DFT results

[PBE0-D3(BJ)//ωB97X-D3(BJ)] gaseous Ru(acac)(CO)⁺, singlet, cation of: (acetylacetonato)(carbonyl)ruthenium: E(triplet) − E(singlet) = 0.13 eV
[r2SCAN-D4//ωB97X-D3(BJ)] gaseous ZrCp2Me⁻, singlet, anion of: bis(cyclopentadienyl)(methyl)zirconium (remark: a ground state's spin is unsure): E(triplet) − E(singlet) = -0.10 eV